Ga3N2P (Imm2, no. 44) by LDA => density 5.488 g/cc, mean distance to the closest neighbouring atom 2.001 Å, lattice constant a 3.364 Å, lattice constant b 10.16 Å, lattice parameter c 4.749 Å, mean first-shell distance at the Ga site 1.974 Å
In3GaAs3Bi (Amm2) by GGA-PBEsol => polycrystalline shear modulus in the Voigt-Reuss-Hill approximation 21.11 GPa, polycrystalline Young's modulus (Hill) 55.42 GPa, ν (Hill average) 0.313, isotropic aggregate VP 3.577 km/s, transverse acoustic velocity vT in polycrystalline form 1.867 km/s, Debye temperature from elastic constants 202.2 K
ordered W0.5Mo0.5Se2, atomically thin sheet by SCAN => electron affinity 3.9 eV
Cu2Ga (I4/mmm, no. 139) by r²SCAN => near-Fermi-level density of states (DOS, window half-width ≈ 0.2 eV) 0.239 states/eV per atom, average vF 11.24 10⁵ m/s